DFT results

When Ba3In2Te4 (space group P-3m1) is calculated with hybrid DFT (HSE06), the computed direct band gap is 1.87 eV.
When orthorhombic copper metagermanate is calculated with r²SCAN+U+rVV10, the computed Kane energy at the minimum direct band gap is 0.00 eV and the computed absorption onset relative to the band gap is 0.38 eV.
We ran DFT (r2SCAN) on hexagonal Ba₂Sr₃P₃H (space group P6₃cm) and found that its enthalpy of formation is -1.2 eV per atom.
When monoclinic Mg₃In₂GaAs₃Se₃ (space group Pm) is calculated with DFT (r2SCAN), the ρ is 4.36 g/cc, the formation energy with respect to competing phases is 57 meV/atom and the cohesive energy per atom is 3.30 eV per atom.
When tetragonal Tl₂BaSnTe₄ (space group I4̄2d) is calculated with r²SCAN+rVV10, the V/N is 37 Å³ per atom.
When HfTiN2 (space group P4/mmm) is calculated with DFT (r2SCAN), the ρ is 9.90 g/cc, the formation energy with respect to competing phases is 46 meV/atom, the cohesive energy per atom is 7.04 eV per atom and the density of states at the Fermi energy is 0.40 per eV per atom.
When tetragonal HfGe₂O₆ (space group P4₂/mnm) (temperature: 300, grain: 20) is calculated with Boltzmann equation in PET-MAD, on a structure that the potential relaxed and DFT didn't, the mean LTC at 300 K (phonon Boltzmann equation, machine-learned force field) is 13.05 W/(m·K), the κL along the highest-κL direction (BTE, MLIP, 300 K) is 14.97 W/(m·K), the LTC in the most thermally resistive direction at 300 K from the phonon Boltzmann equation with MLIP force constants is 12.10 W/(m·K), the max-to-min anisotropy ratio of the phonon thermal conductivity at 300 K from BTE calculations with a machine-learned force field is 1.24, the mean lattice contribution to the thermal conductivity at 300 K with all elements monoisotopic (Boltzmann equation, machine-learnt potential) is 13.23 W/(m·K) and the mode-averaged relative phonon linewidth ⟨Γ/ω⟩ (MLFF + BTE, 300 K) is 1.49 %.
When trigonal Nd₄Cd₁₅S₂₁ (space group P31m) is calculated with DFT (r2SCAN), the enthalpy of formation is -1.2 eV per atom.